{"formula": "S adatom on free-standing monolayer SnS (puckered)", "xc": "DFT-HSE06", "remark": "one charge is never the lowest in HSE06 (negative U); an unsure charge correction; such values missed their lab check", "transition level above valence band (+2/+1) [eV]": 0.29, "transition level below conduction band (+2/+1) [eV]": 1.94, "transition level relative to the vacuum level (+2/+1) [eV]": -4.92}
{"formula": "interstitially incorporated Al in amorphous SiO2", "case": "averaged over the lowest-energy site in each cell", "xc": "PBEsol on r2SCAN geometries", "remark": "not checked against measurements; a learned potential made the glass", "transition level above valence band (+3/+1) [eV]": 1.35, "transition level above valence band (+1/0) [eV]": 3.90}